First-principles data

- TiSn2SiO8 in No. 156, at 4 GPa: MS2 effective mass of electrons 0.86 mₑ
- digallium tritelluride in No. 9: LDA (remark: doubtful) effective mass of electrons 0.10 mₑ; vs experiment: Ga2Te3 (α, cubic, F-43m): electron mass = 0.39 m_e
- ideal beta-cristobalite silicon dioxide, +3.6% uniaxial strain along [001]: GGA-PBE effective mass of electrons 1.42 mₑ; vs experiment: SiO2 (amorphous): electron mass = 0.5 m_e (film, tunnelling effective mass, thermally grown thin oxide, Fowler-Nordheim tunnelling)
- phenacite-type germanium(IV) nitride, +2% biaxial strain in the (0001) plane, other dimensions held: r2SCAN+D3(BJ) effective mass of electrons 0.21 mₑ
- cadmium metastannate in No. 155: r²SCAN effective mass of electrons 0.19 mₑ
- kappa-aluminum oxide: r²SCAN effective mass of electrons 0.39 mₑ
- MgPb4S3Se2 in No. 8, +1.5% shear strain between [001] and [010]: GGA-PBEsol effective mass of electrons 0.21 mₑ
- half-Heusler TiPtGe in F-43m, -0.8% biaxial strain in the (001) plane: WC (remark: doubtful) effective mass of electrons 0.51 mₑ
- delafossite CuInO2 in R-3m: r²SCAN effective mass of electrons 0.50 mₑ
- LaNbO4 in Cmmm, at 1.5 GPa: GGA-PBE effective mass of electrons 0.79 mₑ
- ZrSi2O6 in No. 21, on the lattice of GeSi2O6: GGA-PBE effective mass of electrons 0.78 mₑ
- Al4P3As in Cm: SCAN (remark: doubtful) effective mass of electrons 0.32 mₑ
- BaPbSn2O6 in I4mm: LDA effective mass of electrons 0.21 mₑ
- lanthanum yttrium lutetium oxide La2YLuO6 in No. 156, -2.25% biaxial strain in the (0001) plane: GGA-PBEsol (remark: doubtful) effective mass of electrons 1.41 mₑ
- potassium bismuth chloride K3BiCl6 in No. 225: GGA-PBEsol effective mass of electrons 0.65 mₑ
- antimony sulfide, 2D form, +2% uniaxial strain in its plane, at right angles to a shortest lattice vector, other dimensions held: r²SCAN effective mass of electrons 0.22 mₑ
- Ga2BP3 in No. 44: PBEsol+D3(BJ) effective mass of electrons 0.33 mₑ
- RbBiS2 in R-3m: GGA-PBEsol effective mass of electrons 0.23 mₑ
- ordered Si0.75Ge0.25O2 in No. 148, +1.5% biaxial strain in the (0001) plane: rev-vdW-DF2 effective mass of electrons 0.36 mₑ
- manganese zinc oxide MnZnO3 in No. 155, +3% biaxial strain in the (0001) plane, other dimensions held: LDA (remark: doubtful) effective mass of electrons 3.16 mₑ
- sodium magnesium selenide Na2MgSe2 in No. 72, +1.2% uniaxial strain along [001]: LDA effective mass of electrons 0.20 mₑ
- cesium rubidium platinum chloride CsRbPtCl6 in No. 216, at 8 GPa: r²SCAN effective mass of electrons 0.51 mₑ
- lutetium gallium oxide LuGa3O6 in No. 8: rSCAN effective mass of electrons 0.29 mₑ
- tin zinc selenide SnZnSe2 in No. 187: LDA effective mass of electrons 0.48 mₑ